| Formula | Space group | System | Method | Result |
|---|---|---|---|---|
| spinel CdCr₂S₄ | Fd3̄m | biaxial ε∥ = +2.25%, (001) plane | DFT (PBE) | CBM effective mass 0.25 m_e |
| hexagonal MoSSe | P6₃mc | biaxial ε∥ = +2.4%, (0001) plane | DFT-LDA | V/N 19 Å³ per atom |
| Li5NCl2 | R-3m | - | HSEsol | calculated minimum vertical band gap 3.142 eV |
| cubic GaSb | Pa3̄ | - | DFT (PBEsol) | min. optical phonon freq. at Γ (imag. as negative) 43.45 cm^-1 |